Computed values

Compound & Symmetry & System & Functional & Remark & Only stable charge [e] \\
\hline
wurtzite ZnO & - & Al-S pair (Al_Zn–S_O) & HSE06 & shallow levels aren't counted & 1 \\
diamond-cubic Ge & Fd-3m & S on Ge's site next to interstitial H & HSE06 & shallow levels aren't counted & 1 \\
ZnGaInO4 & P2/m & Ga-Ga pair (Ga_Zn–Ga_Zn), ordered mixed crystal & HSE06 & shallow levels aren't counted & 2 \\
CuAu-I ordered InGaAs2 & P-4m2 & Si on Ga's site next to Si on Ga's site, an ordered alloy & HSE06 & Si_Ga–Si_Ga(+2) can rearrange into a lower defect; shallow levels aren't counted & 2 \\
2H-MoS2 & P63/mmc & C on S's site next to interstitial H & HSE06 & shallow levels aren't counted & -1 \\
zincblende GaAs & - & Te-Zn pair (Te_As–Zn_Ga) & HSE06 & shallow levels aren't counted & 0 \\